* In$_{7}$GaP$_{8}$ in F$\bar{4}$3m: r2SCAN+rVV10 κ$_{L}$ along the highest-κ direction at room temperature (r2SCAN, BTE) 42.55 W m⁻¹ K⁻¹
* CH in C2/c, no spin: r2SCAN+rVV10 mass density 1.19 g/cm3, E$_{coh}$ 4.99 eV atom⁻¹, DOS at E$_{F}$ 0.029 per eV per atom
* SrGa$_{2}$As$_{2}$O in R3m: r2SCANh heat of formation -1.4 eV atom⁻¹
* Li$_{2}$CuVSe$_{4}$ in P$\bar{4}$2m: DFT (r2SCAN) total magnetic moment per atom 0.0 Bohr magnetons per atom